Calculated properties

formula	method	remark	static dielectric constant	electronic dielectric constant
amorphous form of Ga₂O₃	r2SCAN on r2SCAN+rVV10 cells	a learned potential made the glass	11.27	3.47